Computed values

According to r2SCAN+rVV10 with HSE06 band edges, rhombohedral MoS$_2$(0001) on tetragonal GeO$_2$(110) has a band offset VBM(MoS$_2$) − VBM(GeO$_2$) of 3.42 eV and a band offset CBM(MoS$_2$) − CBM(GeO$_2$) of 1.08 eV.